{"compound": "InAlGe2Se2", "space_group": "R3m", "method": "DFT-HSE06", "calculated minimum direct band gap [eV]": 1.30, "calculated band gap including spin-orbit coupling [eV]": 1.26}
{"compound": "beta-gallia", "space_group": "C2/m", "system": "no spin", "observed": "Ga2O3 (β, C2/m): smallest direct gap 4.9 eV (ARPES)", "method": "DFT-r2SCAN", "calculated minimum direct band gap [eV]": 3.05}
{"compound": "Ga6Te5Se", "space_group": "P-1", "method": "DFT-HSE06", "calculated minimum direct band gap [eV]": 1.68, "calculated band gap including spin-orbit coupling [eV]": 1.62}
{"compound": "Cu2ZnSnO4", "space_group": "P2/c", "method": "DFT-HSE06", "calculated minimum direct band gap [eV]": 1.95, "calculated band gap including spin-orbit coupling [eV]": 1.77, "volumetric mass density [g/cm³]": 6.22, "energy relative to the most stable decomposition products [meV/atom]": 20}
{"compound": "Ba4Ti2O7(O2)", "space_group": "Pmma", "method": "DFT-HSE06", "calculated minimum direct band gap [eV]": 3.53}
{"compound": "Tl4ZrS4", "space_group": "P-421c", "method": "DFT-HSE06", "calculated minimum direct band gap [eV]": 2.46}
{"compound": "Cd2ScTaO6", "space_group": "P21/c", "method": "DFT-HSE06", "calculated minimum direct band gap [eV]": 4.23}
{"compound": "CaMgZr2N4", "space_group": "R3m", "method": "DFT-HSE06", "calculated minimum direct band gap [eV]": 2.31, "calculated band gap including spin-orbit coupling [eV]": 1.68}